DFT results

## NiAl in Pm-3m, Ge on Al's site, rich limits set by the pure elements or spontaneous vacancies, ignoring other compounds
RPBE on r²SCAN geometries results
remark: not checked against measurements
heat of solution of bulk germanium at the Ni-rich limit: -0.21 eV
heat of solution of bulk germanium at the Al-rich limit: 0.84 eV

## WN in Pm-3m, interstitial H, most stable site, H next to 6 W, H taken from H2 gas
r²SCAN+rVV10 on rescaled r²SCAN geometries results
remark: not checked against measurements
E_sol (no ZPE): 0.08 eV
impurity solution energy after r2SCAN zero-point correction: 0.08 eV

## amorphous SiC:H with a hydrogen content of 42 at.% (simulation cell Si₄₀C₄₄H₆₀), one CH4 molecule, most stable location in one simulation box, center-to-nearest-atom distance in undisturbed glass: 2.35 Å, shortest H···H contact: 1.90 Å
r²SCAN+rVV10 results
remark: not checked against measurements; the glass is a bond-switching model
E(host + dissolved gas) − E(host) − E(free gas): -0.13 eV
change in zero-point energy on dissolution: 0.06 eV

## tantalum nitride in P-62m, one Cl atom captured by the N monovacancy, Cl adjacent to 5 Ta and 4 N, including the cost of creating the N vacancy, relative to gas-phase Cl₂ and pure nitrogen
r²SCAN results
remark: not checked against measurements
E_sol (no ZPE): 6.76 eV
solution energy E_sol including zero-point energy: 6.82 eV

## single Al atom inserted into an amorphous SiN:H network with 20 at.% H, charge +3, Fermi level at the gap centre, ⟨lowest-energy site⟩ averaged over the simulation cells
DD-PBE0 on r²SCAN geometries results
remark: not checked against measurements; the glass is a bond-switching model; the guest binds to a flaw of the glass in some cells
dissolution energy with respect to a free Al atom: -1.42 eV

## organosilicate glass (SiCOH) with 25% of its bridges as Si-CH₂-Si (Si₃₂C₁₆O₄₈H₃₂ model), one Kr atom, min.-energy site, 1 cell, d(center–nearest atom) = 2.74 Å in pristine glass, min. contact d(Kr···H) = 2.86 Å
r²SCAN+rVV10 results
remark: not checked against measurements; the glass is a bond-switching model
E(host + dissolved gas) − E(host) − E(free gas): -0.25 eV
change in zero-point energy on dissolution: 0.01 eV

## extra Na atom in amorphous SiOₓ with x = 1.5, charge +1, Fermi level at the gap centre, ⟨lowest-energy site⟩ averaged over the simulation cells
r²SCAN+rVV10 on r²SCAN geometries results
remark: not checked against measurements; the glass is a bond-switching model
formation energy with μ_Na = E(bulk Na): -1.11 eV
dissolution energy with respect to a free Na atom: -2.24 eV

## scandium trialuminide in Pm-3m, palladium-for-scandium substitution, element-rich limits at μi = μi(pure element) or where a vacancy formation energy reaches zero, other compounds neglected
optB86b-vdW on r²SCAN geometries results
remark: not checked against measurements
heat of solution of bulk palladium at the Al-rich limit: -0.68 eV
heat of solution of bulk palladium at the Sc-rich limit: 1.24 eV

## hydrogenated amorphous silicon carbonitride (SiCN:H) with 21% H (modelled as Si46N32C26H28), one H2 molecule, at one cell's lowest site, centred 2.16 Å from the nearest atom of the undisturbed glass, closest contact H to H 2.15 Å
r²SCAN on r²SCAN+rVV10 geometries results
remark: not checked against measurements; the glass is a bond-switching model; for the intact gas, which may also react with the glass
E(host + dissolved gas) − E(host) − E(free gas): -0.06 eV

## tantalum carbide in Fm-3m, gold-for-carbon substitution, element-rich limits at μi = μi(pure element) or where a vacancy formation energy reaches zero, other compounds neglected
PBEsol on r²SCAN geometries results
remark: not checked against measurements
heat of solution of bulk gold at the Ta-rich limit: 4.91 eV
heat of solution of bulk gold at the C-rich limit: 5.34 eV

## an extra Ru atom in amorphous Ta3N5, charge +2, Fermi level at mid-gap, mean over cells' lowest sites
r²SCAN results
remark: not checked against measurements; a learned potential made the glass; the glass settled further in some cells
formation energy with μ_Ru = E(bulk Ru): -0.47 eV
dissolution energy with respect to a free Ru atom: -6.74 eV

## ruthenium aluminide in Pm-3m, one F atom captured by the Ru monovacancy, F adjacent to 2 Al and 2 Ru, including the cost of creating the Ru vacancy, relative to gas-phase F₂ and pure ruthenium
r²SCAN+rVV10 on rescaled r²SCAN geometries results
remark: not checked against measurements
E_sol (no ZPE): -0.33 eV
impurity solution energy after r2SCAN zero-point correction: -0.32 eV

## an extra K atom in amorphous Zn2SiO4, charge +1, Fermi level at mid-gap, mean over cells' lowest sites
HSE06 on r²SCAN geometries results
remark: not checked against measurements; a learned potential made the glass
dissolution energy with respect to a free K atom: -3.25 eV

## Na interstitial in a-Al₂SiO₅, charge +1, Fermi level at the gap centre, ⟨lowest-energy site⟩ averaged over the simulation cells
HSE06 on r²SCAN geometries results
remark: not checked against measurements; a learned potential made the glass
dissolution energy with respect to a free Na atom: -3.52 eV

## SiBCN (amorphous, 8 at% H, model formula Si₂₈B₂₄N₅₄C₈H₁₀), one CH4 molecule, min.-energy site, 1 cell, d(center–nearest atom) = 3.06 Å in pristine glass, min. contact d(H···B) = 2.61 Å
PBE0-D3(BJ) on r²SCAN+rVV10 geometries results
remark: not checked against measurements; the glass is a bond-switching model; bonds of the glass change; for the intact gas, which may also react with the glass; counted from a lower form of the glass
E(host + dissolved gas) − E(host) − E(free gas): -0.35 eV

## Ru interstitial in a-SiOCN with 11% H, charge state q = 0, lowest-energy site per supercell, averaged over supercells
DD-PBE0 on r²SCAN geometries results
remark: not checked against measurements; the glass is a bond-switching model
dissolution energy with respect to a free Ru atom: -2.31 eV

## Sn interstitial in a-TiN, geometry-optimized from the largest cavities, site average
r²SCAN results
remark: not checked against measurements; a learned potential made the glass; the glass settled further at some sites
formation energy with μ_Sn = E(bulk Sn): 1.41 eV

## titanium disilicide in Fddd, iron-for-silicon substitution
optB86b-vdW on r²SCAN geometries results
remark: not checked against measurements
dissolution energy of Fe with elemental bulk Fe and Si as reference states: 1.48 eV

## extra Ge atom in FSG dielectric (SiOF) (7% F), charge +2, Fermi level at the gap centre, ⟨lowest-energy site⟩ averaged over the simulation cells
r²SCAN results
remark: not checked against measurements; the glass is a bond-switching model
formation energy with μ_Ge = E(bulk Ge): 4.28 eV
dissolution energy with respect to a free Ge atom: 0.40 eV

## single Ru atom inserted into an amorphous SiN:H network with 20 at.% H, charge +1, Fermi level at the gap centre, ⟨lowest-energy site⟩ averaged over the simulation cells
PBEsol on r²SCAN geometries results
remark: not checked against measurements; the glass is a bond-switching model; the glass settled further in some cells
formation energy with μ_Ru = E(bulk Ru): 2.80 eV
dissolution energy with respect to a free Ru atom: -4.97 eV

## ditantalum nitride in P-31m, gold-for-tantalum substitution, element-rich limits at μi = μi(pure element) or where a vacancy formation energy reaches zero, other compounds neglected
optB86b-vdW on r²SCAN geometries results
remark: not checked against measurements
heat of solution of bulk gold at the Ta-rich limit: 3.32 eV
heat of solution of bulk gold at the N-rich limit: 1.78 eV

## NiSi in Pnma, Ru on Si's site, rich limits set by the pure elements or spontaneous vacancies, ignoring other compounds
RPBE on r²SCAN geometries results
remark: not checked against measurements
heat of solution of bulk ruthenium at the Ni-rich limit: 1.38 eV
heat of solution of bulk ruthenium at the Si-rich limit: 2.31 eV

## a-SiO₂, one N2 molecule, min.-energy site, 1 cell, d(center–nearest atom) = 3.1 Å in pristine glass, min. contact d(N···O) = 3.07 Å
rev-vdW-DF2 on r²SCAN+rVV10 geometries results
remark: not checked against measurements; a learned potential made the glass
E(host + dissolved gas) − E(host) − E(free gas): -0.23 eV

## trinickel silicide in Pm-3m, one F atom captured by the Ni monovacancy, F adjacent to 1 Si and 2 Ni, including the cost of creating the Ni vacancy, relative to gas-phase F₂ and pure nickel
PBEsol on rescaled r²SCAN geometries results
remark: not checked against measurements
E_sol (no ZPE): 1.32 eV
impurity solution energy after r2SCAN zero-point correction: 1.34 eV

## zirconium nitride in Fm-3m, silver-for-nitrogen substitution
PBEsol on r²SCAN geometries results
remark: not checked against measurements
dissolution energy of Ag with bulk Ag and N₂ as reference states: 8.06 eV

## Ru interstitial in a-Si₂N₂O, charge +1, Fermi level at the gap centre, ⟨lowest-energy site⟩ averaged over the simulation cells
r²SCAN+rVV10 on r²SCAN geometries results
remark: not checked against measurements; a learned potential made the glass; the guest binds to a flaw of the glass in some cells; the glass settled further in some cells
formation energy with μ_Ru = E(bulk Ru): 3.49 eV
dissolution energy with respect to a free Ru atom: -3.18 eV

## cobalt aluminide in Pm-3m, one O atom captured by the Al monovacancy, O surrounded by 1 Co and 4 Al, one Co transferred from the Co to the Al sublattice, including the cost of creating the vacancy, O from H₂O decomposition with H₂ evolution, removed Al relative to the pure element
r²SCAN+rVV10 on rescaled r²SCAN geometries results
remark: not checked against measurements; run without spin, though r2SCAN would give the crystal moments; run without spin, though it lies lower with spin
E_sol (no ZPE): 3.89 eV
impurity solution energy after r2SCAN zero-point correction: 3.66 eV

## an extra La atom in hydrogenated amorphous silicon carbonitride (SiCN:H) with 39% H, charge +1, Fermi level at mid-gap, mean over cells' lowest sites
r²SCAN+rVV10 on r²SCAN geometries results
remark: not checked against measurements; the glass is a bond-switching model
formation energy with μ_La = E(bulk La): -1.07 eV
dissolution energy with respect to a free La atom: -5.29 eV

## Ru interstitial in a-Si₄O₅N₂, charge +3, Fermi level at the gap centre, ⟨lowest-energy site⟩ averaged over the simulation cells
HSE06 on r²SCAN geometries results
remark: not checked against measurements; a learned potential made the glass
dissolution energy with respect to a free Ru atom: 2.44 eV

## hydrogenated amorphous silicon nitride (SiN:H) with 20% H (modelled as Si44N62H26), one H2O molecule, at one cell's lowest site, centred 2.06 Å from the nearest atom of the undisturbed glass, closest contact H to H 1.69 Å
PBE0-D3(BJ) on r²SCAN+rVV10 geometries results
remark: not checked against measurements; the glass is a bond-switching model; for the intact gas, which may also react with the glass
E(host + dissolved gas) − E(host) − E(free gas): -0.65 eV

## methylated silica glass (SiCOH) with equal numbers of methyl groups and Si atoms (simulation cell Si₂₂C₂₂O₃₃H₆₆), one HF molecule, min.-energy site, 1 cell, d(center–nearest atom) = 2 Å in pristine glass, min. contact d(H···O) = 1.60 Å
PBE0-D3(BJ) on r²SCAN+rVV10 geometries results
remark: not checked against measurements; the glass is a bond-switching model
E(host + dissolved gas) − E(host) − E(free gas): -0.47 eV

## TiN in Fm-3m, interstitial Ni
PBEsol on r²SCAN geometries results
remark: not checked against measurements
heat of solution of Ni from bulk nickel: 6.07 eV